DFT results

Calculations on the (010) surface of Ge2SiN4 in P21/m (6.1 Å film) with HSE06@PBE yield a calculated bandgap of 2.50 eV.
Calculations on monoclinic ZnMgGe₂O₆ in C2/c, #15 with DFT-r2SCAN (remark: doubtful: it includes the strain energy of another functional's geometry) yield a mixing enthalpy with respect to C2/c MgGeO₃ and C2/c ZnGeO₃ of -2.759 meV/atom.
Calculations on the (100) surface of KLaTi2O6 in I-42m (5.5 Å film) with DFT-r2SCAN yield a calculated smallest valence-to-conduction band gap at the same k-point of 3.566 eV.
With PET-OMat-S (machine-learned potential), we obtain for the (112̄0) surface plane of rhombohedral TaTiC in R3m, #160 (thickness t = 7.7 Å) a surface energy of 2.95 J m-2.
With PET-OMat-S (machine-learned potential), we obtain for the (010) surface plane of monoclinic NbTaP₂ in Pc, #7 (thickness t = 9.4 Å) a surface energy of 2.23 J m-2.
Calculations on trigonal Ti₃CN₂ in P3̄m1, #164 with DFT-PBEsol yield a volume per atom of 9.5 Å³ per atom.
With DFT (LDA), we obtain for monoclinic Ti₂GeO₆ in C2, #5 (remark: doubtful) a direction-averaged hole mass mh (harmonic mean) of 2.681 m_0.
With DFT-PBE, we obtain for the (010) surface of TiIrO4 in Cmmm (9.8 Å film) a DOS within ~0.2 eV of EF of 0.512 states/eV per atom.
Calculations on the (100) surface plane of tetragonal ZnBaPF in P4/nmm, #129 (thickness t = 8.3 Å) with DFT-PBE yield an electron affinity (EA) of 2.58 eV.
With SevenNet-0 (machine-learned potential), we obtain for the (112̄0) surface plane of hexagonal MnB₂ in P6/mmm, #191 (thickness t = 6.0 Å) (remark: not the ground state) a surface energy of 2.06 J m-2.
With PBE+D3(BJ), we obtain for a freestanding sheet of rhombohedral Al₂TeSe in R3m, #160 (2L) an energy of cleavage of 0.29 J m-2.
Calculations on a neutral missing oxygen atom (v_O) (next to 3 Al and 1 Mg) in cubic Al₄CdMgO₈ in F4̄3m, #216 (28-atom supercell) with DFT (LDA) yield a calculated largest gap near EF of 1.773 eV and a calculated energy gap between occupied and unoccupied states of 1.773 eV.
With DFT-r2SCAN, we obtain for the (100) surface plane of tetragonal CuYAs₂ in P4/nmm, #129 (thickness t = 7.7 Å) a surface energy of 1.13 J m-2.
Calculations on cubic SnIn₃ in Fm3̄m, #225 with DFT-PBEsol (remark: doubtful: the cell and its end members may not have kept one structure) yield a ΔE_mix vs. Im3̄m In and Im3̄m Sn of -18.30 meV/atom.
With PBE+D3, we obtain for a freestanding sheet of hexagonal GaInS₂ in P6₃mc, #186 (1 layer thick) (remark: doubtful) an electron affinity (EA) of 4.51 eV.
With DFT-PBEsol, we obtain for the (001) surface plane of rock-salt NiO (thickness t = 4.1 Å) (remark: not the ground state) a surface energy of 0.70 J m-2.
Calculations on the (100) surface plane of orthorhombic BiNaSSe in Pmn2₁, #31 (thickness t = 6.3 Å) with SevenNet-0 (machine-learned potential) yield a surface energy of 0.18 J m-2.
With MACE-MPA-0 (machine-learned potential), we obtain for the (101̄1) surface plane of rhombohedral AlGaO₃ in R3̄, #148 (thickness t = 8.1 Å) a surface energy of 1.58 J m-2.
With DFT-PBEsol, we obtain for the (100) surface plane of monoclinic NbTa₂C₃ in C2/m, #12 (thickness t = 13.3 Å) a mean nearest-neighbour distance of 2.166 angstrom, a vertical distance between the film's topmost and bottommost nuclei of 11.21 angstrom and a separation of the closest pair of atoms of 2.060 angstrom.
Calculations on the (110) surface plane of α-InCuSe₂ (thickness t = 8.3 Å) with PBE+D3 yield an electron affinity (EA) of 4.41 eV. When InCuSe2 (chalcopyrite, I-42d) is measured, the electron affinity is 4.58 eV (300 K).
Calculations on rhombohedral InNaS₂ in R3̄m, #166 with r2SCAN+D4 yield an elastic modulus C44 of 30.77 GPa, a νH of 0.241, a longitudinal sound velocity vl (polycrystalline) of 4.986 km/s, an isotropic aggregate VS of 2.913 km/s and a Debye characteristic temperature from elastic data of 350.2 K.
Calculations on the (100) surface plane of orthorhombic ZrHfN₂ in Pmmn, #59 (thickness t = 6.3 Å) with DFT-PBEsol yield a mean nearest-neighbour distance of 2.129 angstrom, a vertical distance between the film's topmost and bottommost nuclei of 4.651 angstrom and a separation of the closest pair of atoms of 2.063 angstrom.
Calculations on a neutral Zn-on-N antisite (next to 3 Si and 1 Zn) in ZnSiN2 in R3m (28-atom cell) with DFT-r2SCAN yield a net magnetic moment of the simulation cell (spin only) of 0.994 Bohr magnetons and a largest local spin magnetic moment μ_spin of 0.074 Bohr magnetons.
Calculations on platinum on the copper site (Pt_Cu) (site 2 of 2) in tetragonal InTlCu₂Se₄ in I4̄, #82 (1 of 8 replaced) with DFT-PBE yield a calculated energy gap between occupied and unoccupied states of 0.000 eV.